Calculated properties

monoclinic Mn6S4SeTe (Cm, No. 8), +1.5% uniaxial strain along [001] by SOGGA (remark: not the ground state) -> net magnetization 2.48 μ_B/atom
monoclinic P4S9 (P2_1/c, No. 14), +2% uniaxial strain along [100] by r2SCAN+D4 (remark: doubtful) -> conduction-band effective mass 1.79 m_0
hexagonal HgSnSeTe (P6_3mc, No. 186) by r2SCAN+rVV10 -> mean atomic volume 33.1 Å³/atom
tetragonal LiCu2InTiSe4 (P-42m, No. 111) by TPSS -> conduction-band effective mass 0.95 m_0